Computed values

We ran MACE-MPA-0 (machine-learned potential) on a neutral antimony monovacancy (site 3 of 3) in a sheet of Bi1 Sb3 Se4 Te2 (20-atom cell, from the pure elements) and found that its formation energy is 1.56 eV.